Computed values

H-terminated Si(110) (one H per top Si atom) with 9.6 H per nm² replaced by F, 1.25 nm² surface cell by r²SCAN+rVV10 -> mean Bader charge (added F bonded to 1 Si) -0.86 e, mean F-Si bond length (added F bonded to 1 Si) 1.603 Å
initially bare anatase TiO2(101), after replacing 2.6 O per nm² by 2 F each, 1.16 nm² cell by r²SCAN+rVV10 -> mean Bader charge (added F bonded to 2 Ti) -0.71 e, mean F-Ti bond length (added F bonded to 2 Ti) 1.985 Å
HF/m-HfO2(-111) at a coverage of 1.5 HF per nm², starting from the clean surface, 1.31 nm² surface cell by r²SCAN+rVV10 -> mean Bader charge (added H bonded to 1 O) 0.60 e, mean H-O bond length (added H bonded to 1 O) 0.967 Å
otherwise bare In2O3(111) slab in the bixbyite structure carrying 1.7 adsorbed HF per nm², 1.78 nm² surface cell by r²SCAN+rVV10 -> mean Bader charge (added F bonded to 2 In) -0.79 e, mean F-In bond length (added F bonded to 2 In) 2.250 Å
monolayer MoS2, after adsorbing 2.9 F per nm², 1.40 nm² cell by r²SCAN+rVV10 (remark: a rebuilt layer, which a real surface needn't reach; its electronic state is in doubt) -> mean Bader charge (added F bonded to 1 Mo) -0.59 e, mean F-Mo bond length (added F bonded to 1 Mo) 1.857 Å
initially bare Ge(100), with buckled dimers (p(2×2)), after adsorbing 0.8 HF per nm², 1.28 nm² cell by r²SCAN+rVV10 -> mean Bader charge (added F bonded to 1 Ge) -0.72 e, mean F-Ge bond length (added F bonded to 1 Ge) 1.759 Å
a rearranged form of fluorinated β-Ga2O3(010), with terminal F and bridging F, after replacing 4.4 O per nm² by 2 F each, 1.37 nm² cell by r²SCAN+rVV10 (remark: a rebuilt layer, which a real surface needn't reach) -> mean Bader charge (added F bonded to 2 Ga) -0.75 e, mean F-Ga bond length (added F bonded to 2 Ga) 1.953 Å
Al(111) + 1.2 N/nm² (adsorbed on the bare surface), 0.83 nm² surface cell by r²SCAN+rVV10 (remark: a rebuilt layer, which a real surface needn't reach) -> mean Bader charge (added N bonded to 4 Al) -2.57 e, mean N-Al bond length (added N bonded to 4 Al) 1.903 Å
Cl-adsorbed AlN(10-10) (θ = 6.5 Cl/nm², initially adsorbate-free surface), 0.93 nm² surface cell by r²SCAN+rVV10 (remark: a rebuilt layer, which a real surface needn't reach) -> mean Bader charge (added Cl bonded to 1 Al) -0.83 e, mean Cl-Al bond length (added Cl bonded to 1 Al) 2.136 Å
7.4 HCl per nm² adsorbed on hydroxylated wurtzite ZnO(0001) with 5.6 bridging OH per nm², 1.08 nm² surface cell by r²SCAN+rVV10 (remark: a rebuilt layer, which a real surface needn't reach; the polar slab has an unscreened field) -> mean Bader charge (added Cl bonded to 2 Zn) -0.64 e, mean Cl-Zn bond length (added Cl bonded to 2 Zn) 2.361 Å
initially bare InP(110), after adsorbing 2.7 H per nm², 1.47 nm² cell by r²SCAN+rVV10 -> mean Bader charge (added H bonded to 1 In) -0.32 e, mean H-In bond length (added H bonded to 1 In) 1.724 Å
initially bare Pd(110), after adsorbing 9.3 Cl per nm², 0.86 nm² cell by r²SCAN+rVV10 (remark: a rebuilt layer, which a real surface needn't reach; its electronic state is in doubt; r2SCAN+rVV10's magnetism here may be an artefact) -> mean Bader charge (added Cl bonded to 2 Pd) -0.38 e, mean Cl-Pd bond length (added Cl bonded to 2 Pd) 2.375 Å
initially bare MgO(100), after replacing 0.7 O per nm² by 2 Cl each, 1.41 nm² cell by r²SCAN+rVV10 -> mean Bader charge (added Cl bonded to 2 Mg) -0.89 e, mean Cl-Mg bond length (added Cl bonded to 2 Mg) 2.567 Å
initially bare W(110), after adsorbing 28.3 O per nm², 0.85 nm² cell by r²SCAN+rVV10 (remark: a rebuilt layer, which a real surface needn't reach) -> mean Bader charge (added O bonded to 2 W) -1.07 e, mean O-W bond length (added O bonded to 2 W) 1.905 Å
Ru(10-10) + 1.1 O/nm² (adsorbed on the bare surface), 0.92 nm² surface cell by r²SCAN+rVV10 (remark: its electronic state is in doubt; r2SCAN+rVV10's magnetism here may be an artefact) -> mean Bader charge (added O bonded to 3 Ru) -0.90 e, mean O-Ru bond length (added O bonded to 3 Ru) 2.013 Å
Ir(111) + 11.8 Cl/nm² (adsorbed on the bare surface), 0.76 nm² surface cell by r²SCAN+rVV10 (remark: a rebuilt layer, which a real surface needn't reach) -> mean Bader charge (added Cl bonded to 1 Ir) -0.36 e, mean Cl-Ir bond length (added Cl bonded to 1 Ir) 2.287 Å
surface formed by adsorbing HCl on bare rutile SnO2(110) at an areal density of 0.8 nm⁻², 1.29 nm² surface cell by r²SCAN+rVV10 (remark: sensitive to the slab's thickness) -> mean Bader charge (added H bonded to 1 O) 0.62 e, mean H-O bond length (added H bonded to 1 O) 0.976 Å
Si0.5Ge0.5(100)-(2×1), each dimer atom carrying one H, after 1.6 HCl per nm² have adsorbed, 1.23 nm² surface cell by r²SCAN+rVV10 (remark: a rebuilt layer, which a real surface needn't reach; one random arrangement of the alloy) -> mean Bader charge (added H bonded to 1 Si) -0.67 e, mean H-Si bond length (added H bonded to 1 Si) 1.493 Å
Cu(111) + 9.1 Cl/nm² (adsorbed on the bare surface), 0.66 nm² surface cell by r²SCAN+rVV10 -> mean Bader charge (added Cl bonded to 3 Cu, in an fcc hollow) -0.50 e, mean Cl-Cu bond length (added Cl bonded to 3 Cu, in an fcc hollow) 2.368 Å
initially bare amorphous InGaZnO4 slab with 6.0 O/nm² removed and 2 F added in place of each, 1.16 nm² surface cell by r²SCAN+rVV10 (remark: one patch of a glass that a learned potential made) -> mean Bader charge (added F bonded to 1 Ga and 1 Zn) -0.75 e, mean F-Zn bond length (added F bonded to 1 Ga and 1 Zn) 2.113 Å, mean F-Ga bond length (added F bonded to 1 Ga and 1 Zn) 1.847 Å
HF-modified α-MoO3(010) (3.1 molecules/nm² adsorbed on the bare surface), 1.29 nm² surface cell by r²SCAN+rVV10 (remark: the slab may be too thin) -> mean Bader charge (added F bonded to 1 H) -0.76 e, mean F-H bond length (added F bonded to 1 H) 0.958 Å
GaN(0001), with OH on three in four of the top Ga atoms and H2O on the rest, after adsorbing 1.9 HCl per nm², 1.05 nm² cell by r²SCAN+rVV10 (remark: a rebuilt layer, which a real surface needn't reach; the polar slab has an unscreened field; the starting surface has a lower form) -> mean Bader charge (added H bonded to 1 N) 0.38 e, mean H-N bond length (added H bonded to 1 N) 1.018 Å
hydroxylated monoclinic ZrO2(-111), with 4.5 bridging OH per nm², after replacing 4.5 OH per nm² by Br, 1.33 nm² surface cell by r²SCAN+rVV10 -> mean Bader charge (added Br bonded to 2 Zr) -0.64 e, mean Br-Zr bond length (added Br bonded to 2 Zr) 2.822 Å
F-terminated α-cristobalite SiO2(101) surface (4.9 F/nm²) after replacement of 0.6 O atoms per nm² with 2 F each, 1.63 nm² surface cell by r²SCAN+rVV10 -> mean Bader charge (added F bonded to 1 Si) -0.86 e, mean F-Si bond length (added F bonded to 1 Si) 1.573 Å
Ni(110) + 2.9 H/nm² (adsorbed on the bare surface), 0.68 nm² surface cell by r²SCAN+rVV10 (remark: its electronic state is in doubt) -> mean Bader charge (added H bonded to 3 Ni) -0.30 e, mean H-Ni bond length (added H bonded to 3 Ni) 1.693 Å
initially bare RuAl(110), after adsorbing 12.0 N per nm², 1.00 nm² cell by r²SCAN+rVV10 (remark: a rebuilt layer, which a real surface needn't reach; r2SCAN+rVV10's magnetism here may be an artefact) -> mean Bader charge (added N bonded to 3 Al and 1 Ru, with at least one of those over 0.6 Å above it) -2.12 e, mean N-Al bond length (added N bonded to 3 Al and 1 Ru, with at least one of those over 0.6 Å above it) 1.897 Å, mean N-Ru bond length (added N bonded to 3 Al and 1 Ru, with at least one of those over 0.6 Å above it) 1.978 Å
Mo(110) + 14.3 N/nm² (adsorbed on the bare surface), 0.84 nm² surface cell by r²SCAN+rVV10 (remark: a rebuilt layer, which a real surface needn't reach) -> mean Bader charge (added N bonded to 3 Mo) -1.25 e, mean N-Mo bond length (added N bonded to 3 Mo) 1.974 Å
initially bare amorphous Al2O3 surface at an adsorbed HCl coverage of 5.4 nm⁻², 1.11 nm² surface cell by r²SCAN+rVV10 (remark: a rebuilt layer, which a real surface needn't reach; one patch of a glass that a learned potential made) -> mean Bader charge (added Cl bonded to 1 Al) -0.81 e, mean Cl-Al bond length (added Cl bonded to 1 Al) 2.157 Å
rearranged NH2/NH-terminated amorphous Si3N4 after adsorption of 6.9 HF/nm², 1.16 nm² surface cell by r²SCAN+rVV10 (remark: a rebuilt layer, which a real surface needn't reach; one patch of a glass that a learned potential made) -> mean Bader charge (added F bonded to 1 Si) -0.88 e, mean F-Si bond length (added F bonded to 1 Si) 1.609 Å
4H-SiC(0001), with one OH on each top Si atom, after replacing 3.1 OH per nm² by Cl, 0.98 nm² cell by r²SCAN+rVV10 (remark: on the hexagonally stacked one of this polytype's two terraces; the starting surface has a lower form) -> mean Bader charge (added Cl bonded to 1 Si) -0.77 e, mean Cl-Si bond length (added Cl bonded to 1 Si) 2.076 Å
initially bare Ag(111), after adsorbing 20.8 Cl per nm², 0.86 nm² cell by r²SCAN+rVV10 (remark: a rebuilt layer, which a real surface needn't reach) -> mean Bader charge (added Cl bonded to 5 Ag, with at least one of those over 0.6 Å above it) -0.58 e, mean Cl-Ag bond length (added Cl bonded to 5 Ag, with at least one of those over 0.6 Å above it) 2.758 Å
H-adsorbed TiN(100) (θ = 8.4 H/nm², initially adsorbate-free surface), 0.71 nm² surface cell by r²SCAN+rVV10 (remark: a rebuilt layer, which a real surface needn't reach) -> mean Bader charge (added H bonded to 1 N) 0.41 e, mean H-N bond length (added H bonded to 1 N) 1.023 Å